{"formula": "ordered Hf2Ge0.5Si0.5", "sg": "I422, tetragonal", "xc": "SCAN+rVV10", "DOS within ~0.4 eV of EF [states/eV per atom]": 0.418}
{"formula": "Co3NiAg2Al6", "sg": "I4mm, tetragonal", "xc": "MACE-MPA-0 (machine-learned potential)", "shear modulus (VRH average) [GPa]": 55.73, "modulus of elasticity (Hill average) [GPa]": 147.9, "frequency of the highest optical mode at Γ in the computed cell [1/cm]": 350.6, "enthalpy of mixing ΔH_mix from the P4/mmm end members Co2AgAl3 and Ni2AgAl3 [meV/atom]": 4.418, "Poisson's ratio (Hill)": 0.327, "aggregate compressional wave velocity VP [km/s]": 5.794}
{"formula": "(100) Zr2PdZn2 surface", "sg": "P4/mbm, tetragonal", "case": "10.0 Å slab", "xc": "vdW-DF-C09", "remark": "doubtful: it includes the strain energy of another functional's geometry", "surface formation energy [J/m²]": 2.13}
{"formula": "TaMoN2", "sg": "P-6m2, hexagonal", "xc": "PET-OMAD-S (machine-learned potential)", "atomic volume [A^3/atom]": 10.2}
{"formula": "CsK2Cu3Sb2", "sg": "R-3m, rhombohedral", "case": "neutral K antisite on the Cs site (KCs), 32 atoms per supercell", "xc": "PBEsol+D3", "theoretical maximum gap around the Fermi energy [eV]": 0.763, "theoretical gap between the highest occupied and lowest unoccupied levels [eV]": 0.763}
{"formula": "BaPtGa3", "case": "(100)-oriented film, around 11 Å in thickness", "xc": "hybrid DFT (HSE06)", "DOS within ~0.2 eV of EF [states/eV per atom]": 0.515}
{"formula": "W2Mo13", "sg": "P-1, triclinic", "xc": "EAM (force field)", "remark": "without LO-TO splitting", "ω_max(Γ) [1/cm]": 273}
{"formula": "Cr2Ga", "sg": "I4/mmm, tetragonal", "xc": "DFT-PBEsol", "DOS within ~0.4 eV of EF [states/eV per atom]": 0.791}
{"formula": "RhTeBr", "sg": "P3m1, trigonal", "case": "Mn atom occupying a Rh lattice site (MnRh), 1/9 substitution", "xc": "hybrid DFT (HSE06)", "remark": "doubtful: it includes the strain energy of another functional's geometry", "ΔE_sub [eV]": 0.14}
{"formula": "Sr4Au2N", "sg": "I4/mmm, tetragonal", "xc": "rev-vdW-DF2", "DOS within ~0.2 eV of EF [states/eV per atom]": 0.463}
{"formula": "YCuMoWO8", "sg": "P1, triclinic", "xc": "DFT (r2SCAN)", "average distance d_avg from Mo to the 6 nearest atoms [Å]": 1.966}
{"formula": "MgZnHg4Se6", "sg": "Cm, monoclinic", "xc": "DFT-PBEsol", "bulk modulus [GPa]": 52}
{"formula": "ordered Sr1.25Ca0.75Si", "sg": "Pm, monoclinic", "case": "neutral Sr vacancy (VSr) (site 1 of 5), 24 atoms per supercell", "xc": "r²SCAN+D3(BJ)-ATM", "remark": "doubtful: differences from other cells or methods may come from unequal k-meshes, smearings or other settings", "maximum spin magnetic moment on a single atom [μ_B]": 0.384}
{"formula": "Ca2ZrO4", "sg": "Pbam", "case": "(100) surface, 11.4 Å film", "xc": "HISS", "remark": "doubtful: it includes the strain energy of another functional's geometry", "surface formation energy [J/m²]": 1.51}
{"formula": "CdHgZn2Se4", "sg": "P1, triclinic", "case": "Cu atom occupying a Zn lattice site (CuZn) (site 2 of 2), 1/8 substitution", "xc": "hybrid DFT (HSE06)", "remark": "doubtful: it includes the strain energy of another functional's geometry", "ΔE_sub [eV]": 2.01}
{"formula": "(110) VIr3In2 surface", "sg": "P4/mmm, tetragonal", "case": "4.1 Å slab", "xc": "DFT (r2SCAN)", "theoretical VBM–CBM gap [eV]": 0.00}
{"formula": "Fe8Pt", "sg": "I4/mmm", "case": "neutral Pt-on-Fe antisite (next to 13 Fe and 1 Pt), 27-atom cell, Fe-rich", "xc": "optPBE-vdW", "remark": "doubtful: it includes the strain energy of another functional's geometry", "E_form [eV]": 0.01}
{"formula": "Li8Rh4AlGa3", "sg": "P-43m, cubic", "xc": "AM05", "DOS within ~0.4 eV of EF [states/eV per atom]": 0.319}
{"formula": "Zn3S2Te", "sg": "Imm2, orthorhombic", "case": "neutral Zn vacancy (VZn) (next to 3 S and 1 Te), 30 atoms per supercell", "xc": "DFT (r2SCAN)", "remark": "doubtful", "net spin magnetization integrated over the cell [μ_B]": 0.486, "maximum spin magnetic moment on a single atom [μ_B]": 0.090}
{"formula": "ordered TiIn0.8Al0.2", "sg": "P4/mmm, tetragonal", "xc": "r²SCAN+SOC", "DOS within ~0.2 eV of EF [states/eV per atom]": 0.743}
{"formula": "Y4Sc3InN8", "sg": "Imm2, orthorhombic", "xc": "B3LYP", "theoretical maximum gap around the Fermi energy [eV]": 1.808, "theoretical gap between the highest occupied and lowest unoccupied levels [eV]": 1.808}
{"formula": "Ta2VO6", "sg": "P42/mnm", "xc": "DFT (r2SCAN)", "remark": "not the ground state", "maximum spin magnetic moment on a single atom [μ_B]": 2.215}
{"formula": "Lu2GeSiO7", "sg": "Cm, monoclinic", "case": "neutral O vacancy (VO) (site 3 of 5), 33 atoms per supercell", "xc": "DFT (r2SCAN)", "average outward breathing displacement of the defect's nearest neighbours [Å]": -0.323, "maximum atomic displacement in the host lattice [Å]": 0.459}
{"formula": "La2NiTiO6", "sg": "P21/c", "case": "(010) surface, 5.5 Å film", "xc": "DFT-PBEsol", "ionization potential [eV]": 4.41}